{"formula": "elementary step CH3CH2C(C)O* + * → CH3CHC(C)O* + H* on Ru(10-15)", "xc": "rev-vdW-DF2", "remark": "this method missed its lab check", "forward activation barrier from the adsorbed reactant [eV]": 0.37}
{"formula": "elementary step SiH3OH* + * → SiH2OH* + H* on Mo(110)", "xc": "rev-vdW-DF2", "remark": "this method missed its lab check; it probably has a faster way to split", "forward activation barrier from the adsorbed reactant [eV]": 0.13, "transition-state level on the energy profile, with the gas-phase reactant as zero [eV]": -2.45}